r2SCAN gives an O atom (bonded to 2 In and 1 Ga at 1.84 to 2.15 Å) in a-InGaZnO$_{4}$ at a low density of 5.53 g/cm³ (defect-free, quenched sample 6) (remark: such values missed their lab check; a learned potential made the glass) an electric quadrupole coupling constant C_Q of the O-17 nucleus of 4.95 MHz and a quadrupolar asymmetry parameter η$_{Q}$ of 0.33.